Calculated properties

According to DFT (r2SCAN), YOs2 (Fd-3m) has a bulk modulus of 224 GPa.